Task: estimate the hybrid DFT (HSE06) result for trigonal ordered CdS<sub>0.5</sub>Se<sub>0.5</sub> in P3m1.
Answer: theoretical VBM–CBM gap 1.78 eV

Task: estimate the DFT-LDA result for orthorhombic V<sub>2</sub>HfWO<sub>8</sub> in Cmmm (spin-polarized, FM).
Answer: lattice parameter a 6.530 Å, b-axis lattice constant 6.581 Å, c 5.910 Å, crystallographic density D<sub>x</sub> 7.743 g/cm3 and average nearest-neighbor distance 1.946 Å

Task: estimate the PBE+U result for monoclinic SnCo<sub>2</sub>KF<sub>9</sub> in C2/c.
Answer: lattice parameter a 7.419 Å, b-axis lattice constant 12.82 Å, c 7.867 Å and conventional unit cell angle β 95.80 °

Q: What does DFT (r2SCAN) give for monoclinic AgKGeS<sub>3</sub> in P2<sub>1</sub> (remark: doubtful)?
A: The harmonic average of the effective mass of holes over crystal directions is 2.024 mₑ.

Q: What does RPBE give for cubic zirconia (remark: doubtful: it includes the strain energy of another functional's geometry)?
A: The formation energy per atom is -3.13 eV per atom.
Experimentally, ZrO2 (phase not stated) has a formation enthalpy of -1097 kJ/mol (298 K).

Q: What does DFT (r2SCAN) give for a two-dimensional crystal of SbI<sub>3</sub> (antimony triiodide) (strained -0.8% along both in-plane axes) (remark: without LO-TO splitting)?
A: The highest optical phonon frequency at Γ is 181 cm-1.

Q: What does DFT (PBEsol) give for a sheet of MnBr2 (+1% biaxial strain in its plane)?
A: The total magnetic moment per atom is 1.67 Bohr magnetons per atom.

Q: What does DFT (PBEsol) give for rhombohedral ordered LuGa<sub>0.5</sub>Al<sub>0.5</sub>O<sub>3</sub> in R3?
A: The crystallographic density D<sub>x</sub> is 8.010 g/cm3, the average nearest-neighbor distance is 1.993 Å and the c is 13.98 Å.